Simulation summary

formula; symmetry; method; formation energy from the elements [eV per atom]
hexagonal AgErSi; P-62m; MACE-MPA-0 (machine-learned potential); -0.60